{"formula": "rupture of the Hf-O bond in Hf(OH)3-OY(OH)2(H2O), a doped or mixed HfO2 cluster model, by HCl (aq)", "case": "via initial addition of the incoming ligand to the metal, 1 M etchant as a preformed complex, 3 added explicit waters", "xc": "ωB97M-V/SMD//B3LYP-D4", "remark": "this method missed its lab check; includes the metal's uptake of water; the metal may hold too few waters; forms with a further bridge, which can be much lower, were left out", "ΔG of TS2 vs. separated reactants (Hf–O cleavage, 25 °C) [kJ mol⁻¹]": -103.2, "ΔG of the product complex vs. separated reactants (25 °C) [kJ mol⁻¹]": -128.8}
{"formula": "neutral Si–N hydrolysis of Si(OH)3-NHSiH3 (Si3N4 cluster model) in water", "case": "pure water, 4 explicit water molecules added, via the associative pathway", "xc": "r²SCAN-D4/SMD//B3LYP-D4", "remark": "this method missed its lab check; in ωB97M-V/SMD it lies below a neighboring minimum, so is no barrier from that side", "G(TS2) − G(separated reactants) for H transfer at 25 °C [kJ mol⁻¹]": 65.2, "TS3 Gibbs energy vs. free reactants (2 H transfers, 25 °C) [kJ mol⁻¹]": 59.3}